Calculated properties

PBEsol gives tetragonal LuLi5F8 (No. 119) a bulk modulus B0 of 78 GPa.
PET-MAD-S 1.6+D3(BJ) (machine-learned potential) predicts that orthorhombic MgCd2ZnSe4 (No. 25) has a bulk modulus B0 of 53 GPa.
HSEsol gives monoclinic Mg2AgZn2Hg (No. 12) a bulk modulus B0 of 77 GPa.
optB88-vdW gives rhombohedral CsLi2ScBr6 (No. 148) a bulk modulus B0 of 18 GPa.
PET-OMAD-S (machine-learned potential) gives TaMoSi (Fmmm) a bulk modulus B0 of 213 GPa.
PET-OMat-S+D3(BJ) (machine-learned potential) predicts that trigonal Hg3Al3S3I2Br (No. 157) has a bulk modulus B0 of 19 GPa.
HSE06 gives Ta3Nb2 (R-3m) a bulk modulus B0 of 193 GPa.
r2SCAN gives tetragonal Nb3Au (No. 123) a bulk modulus B0 of 183 GPa.
PBEsol predicts that MgZn2Se3 (P-3m1) has a bulk modulus B0 of 76 GPa.
PBEsol predicts that cubic Mg2NiIr (No. 225) has a bulk modulus B0 of 127 GPa.
HISS predicts that tetragonal Rb2TeBr4I2 (No. 87) has a bulk modulus B0 of 8 GPa.
PBEsol predicts that trigonal Sc4Ga2CN (No. 164) has a bulk modulus B0 of 104 GPa.
MACE-MPA-0 (machine-learned potential) gives rhombohedral Sr2BiSbO6 (No. 148) a bulk modulus B0 of 117 GPa.
PBEsol predicts that tetragonal Mg2Rh4GaSi (No. 123) has a bulk modulus B0 of 187 GPa.
PBEsol gives NbWMo4 (Cmm2) a bulk modulus B0 of 268 GPa.
PET-OMat-S (machine-learned potential) gives CuZn3Te4 (P-43m) a bulk modulus B0 of 45 GPa.
PBEsol gives MgScNO (Pmma) a bulk modulus B0 of 142 GPa.
SevenNet-0 (machine-learned potential) gives tetragonal Na3TaSe4 (No. 121) a bulk modulus B0 of 15 GPa.
HSE06+D3(BJ) predicts that tetragonal V2MoWO10 (No. 81) (remark: not the ground state) has a bulk modulus B0 of 31 GPa.
HSE06 predicts that trigonal LiPt2Au9 (No. 164) has a bulk modulus B0 of 146 GPa.
PET-OMAD-S (machine-learned potential) predicts that Sc2AlN3 (P2/m) has a bulk modulus B0 of 213 GPa.
PET-MAD-S 1.6 (machine-learned potential) gives MgCdZn2S4 (R3m) a bulk modulus B0 of 65 GPa.
PBEsol predicts that Al8P3As4Sb (Pm) has a bulk modulus B0 of 74 GPa.
PBEsol predicts that cubic BaSrGe (No. 216) has a bulk modulus B0 of 25 GPa.
optB88-vdW gives trigonal CdSbP (No. 156) a bulk modulus B0 of 38 GPa.
PBEsol predicts that tetragonal CaGaIn5 (No. 123) has a bulk modulus B0 of 44 GPa.
MACE-MPA-0 (machine-learned potential) predicts that RhNi2Co3 (P4/mmm) has a bulk modulus B0 of 215 GPa.
MACE-MPA-0 (machine-learned potential) predicts that trigonal HgMg3S2Te2 (No. 156) has a bulk modulus B0 of 40 GPa.
HSE12s gives tetragonal CaHfIr2Al (No. 119) a bulk modulus B0 of 131 GPa.
HSE06 predicts that tetragonal LaYGa2 (No. 123) has a bulk modulus B0 of 62 GPa.
PBEsol predicts that tetragonal K2Na2SeTe (No. 99) has a bulk modulus B0 of 20 GPa.
PBEsol predicts that monoclinic K2SnZn2Te4 (No. 12) has a bulk modulus B0 of 23 GPa.